First-principles data

| crystal | symmetry | system | functional | result |
|---|---|---|---|---|
| B6HfNbSc | P-6m2 | - | HSE | electronic DOS in a window of about ±0.4 eV centered on the Fermi energy 0.088 states/eV per atom; mixing energy relative to Sc2NbB6 and Hf2NbB6 in the P6/mmm structure -31.58 meV/atom |
| Hf4ZnAlN2 | P-6m2 | neutral Al vacancy, 32-atom cell | HSE12s | electronic DOS in a window of about ±0.4 eV centered on the Fermi energy 0.353 states/eV per atom |